Compound  Symmetry  Theory  G-modulus [GPa]  Elastic modulus [GPa]  Poisson's ratio  D_calc [g cm⁻³]  Hydrostatic bulk modulus [GPa]  Elastic anisotropy (universal index)
tetragonal Ag6TaNbS8  P-4m2  r²SCAN+rVV10  11.0  28.9  0.32  4.52  26.3  2.5